Formula; System; Method; Remark; Magnitude of the vacuum-level step across the film [eV]
vacuum-separated HfO2 (101) slab containing 5 cation planes and constructed from the tetragonal structure (space group P42/nmc); indexed in a 3.6 × 3.6 × 5.2 Å basis, double-sided H2O adsorption, 3 per side per 45 Å² cell; PBEsol on r²SCAN+rVV10 geometries; "not checked against measurements; it may have no barrier to the lower form; sensitive to the arrangement of H; only metastable"; 0.00
vacuum-separated ZrO2 (101) slab containing 3 cation planes and constructed from the tetragonal structure (space group P42/nmc); indexed in a 3.6 × 3.6 × 5.2 Å basis, double-sided H2O adsorption, 4 per side per 45 Å² cell; LDA on r²SCAN+rVV10 geometries; "not checked against measurements; sensitive to the arrangement of H"; 0.01
vacuum-separated Hf0.5Zr0.5O2 (101) slab containing 5 cation planes and constructed from the tetragonal structure (space group P42/nmc); indexed with a = 3.6 Å, b = 3.6 Å, c = 5.2 Å, alternating Hf/Zr layers, coverage of 3 NH3 per 45 Å² surface cell on each side; PBEsol on r²SCAN+rVV10 geometries; "not checked against measurements; it may have no barrier to the lower form; some molecules are loosely bound and turn easily; sensitive to the arrangement of H; only metastable"; 0.39
freestanding (110)-oriented rutile TiO2 (P42/mnm) film 4 cation layers thick; (2×1) surface cell of 38 Å², 5 H2O adsorbed per side; LDA on r²SCAN+rVV10 geometries; "not checked against measurements; some molecules are loosely bound and turn easily; sensitive to the arrangement of H"; 0.00